Computed values

PBEsol predicts that rhombohedral Cs₂RbNa₃As₂ [R-3m, no. 166] (remark: doubtful: the cell and its end members may not have kept one structure) has an enthalpy of mixing ΔH_mix from the R-3m end members Cs₃Na₃As₂ and Rb₃Na₃As₂ of 13.35 meV/atom.